We ran r2SCAN meta-GGA on Fe (R-3m) and found that its ε1 at 633 nm is -3.7 and its Im(ε) at 633 nm is 21.

We ran r²SCAN+rVV10 on Rb4Zr6BCl18 (C2/m) and found that its ΔEf is -2.20 eV/atom.

When C2H4N6O4 (P-1) is calculated with r²SCAN + spin-orbit coupling, the energy separation of the spin-split valence bands is 0.00 meV, the valence-band linear Rashba/Dresselhaus spin-splitting coefficient is 0.00 eV Å, the spin-splitting energy ΔE (CB) is 0.00 meV and the conduction band spin splitting parameter αc is 0.00 eV Å.

We ran r2SCAN meta-GGA on W2N3 (Cm) and found that its N(EF) with SOC is 0.02 per eV per atom and its SOC-corrected cohesive energy is 6.45 eV/atom.

We ran r²SCAN+U+rVV10 shifted to the HSE06 gap on ScInCrCl6 (C2) and found that its refractive index n at 25° from [100] (λ = 589 nm) is 1.88, its refractive index for 589 nm light polarised parallel to the b-axis is 1.91 and its refractive index at 28° from [001] at a wavelength of 589 nm is 1.93.

When Ba2CrPaS6 (P21/c) is calculated with r2SCAN meta-GGA, the single-crystal elastic constant C44 is 28.6 GPa, the single-crystal elastic constant C55 is 30.8 GPa, the single-crystal elastic constant C66 is 35.2 GPa, the single-crystal elastic constant C15 is -1.0 GPa, the single-crystal elastic constant C25 is -1.0 GPa and the single-crystal elastic constant C35 is 1.8 GPa.

When Li2ReH9 (Cm) is calculated with r2SCAN meta-GGA, the mean Bader charge on lithium atoms is 0.91 e, the mean Bader charge on rhenium atoms is 1.17 e and the mean Bader charge on hydrogen atoms is -0.33 e.

We ran r2SCAN meta-GGA on Sr3Pd2Ge4 (C2/m) and found that its single-crystal elastic constant C44 is 33.3 GPa, its single-crystal elastic constant C55 is 44.5 GPa, its single-crystal elastic constant C66 is 32.2 GPa, its single-crystal elastic constant C15 is -9.7 GPa, its single-crystal elastic constant C25 is -16.0 GPa and its single-crystal elastic constant C35 is -19.6 GPa.

When LaAl (Cmcm) is calculated with r2SCAN meta-GGA, the La 5d partial density of states at the Fermi level per eV per La atom is 0.41, the La 4f partial density of states at the Fermi level per eV per La atom is 0.050 and the Al 3p partial density of states at the Fermi level per eV per Al atom is 0.16.

We ran r²SCAN+rVV10 shifted to the HSE06 gap on huangite CaAl6(SO4)4(OH)12 and found that its static index of refraction (electronic only) is 1.60, its electronic dielectric constant is 2.55, its n(589 nm) is 1.61, its birefringence Δn at long wavelengths is 0.007, its Δn(589 nm) is 0.008 and its constringence is 94.

When ZrMnGe2 (P4/nmm) is calculated with r2SCAN meta-GGA, the R(450 nm) is 50 %, the R(550 nm) is 51 %, the R(633 nm) is 56 % and the R(650 nm) is 55 %.

When La4PtN2Te2 (C2/m) is calculated with r²SCAN + spin-orbit coupling, the energy separation of the spin-split valence bands is 0.00 meV, the valence-band linear Rashba/Dresselhaus spin-splitting coefficient is 0.00 eV Å, the spin-splitting energy ΔE (CB) is 0.00 meV and the conduction band spin splitting parameter αc is 0.00 eV Å.

We ran r2SCAN meta-GGA on Y8S7 (Fm-3m) (remark: metallic, and in good metals electrons carry most of the heat) and found that its B/G is 1.99, its longitudinal sound velocity vL is 5.69 km/s, its transverse acoustic velocity is 3.13 km/s, its Debye sound velocity vD is 3.48 km/s, its TD is 369 K and its minimum phonon thermal conductivity is 0.84 W m⁻¹ K⁻¹.

When Mn6BP (C2) is calculated with r2SCAN meta-GGA, the average volume of manganese atoms by Bader partitioning is 11.2 Å^3, the average volume of boron atoms by Bader partitioning is 10.7 Å^3 and the average volume of phosphorus atoms by Bader partitioning is 15.1 Å^3.

When W5Al (Cmmm) is calculated with r2SCAN meta-GGA, the ε2^inter(3 eV) is 19 and the ε2^inter(5 eV) is 17.

When CeOs2B2 (Fddd) is calculated with r2SCAN meta-GGA, the ΔEf is -0.54 eV/atom.